Task: estimate the hybrid DFT (HSE06) result for Sc4AsN3 [Pm-3m] (remark: doubtful: it includes the strain energy of another functional's geometry).
Answer: E_mix (ref. ScN and ScAs, both Fm3̄m) 525.4 meV per atom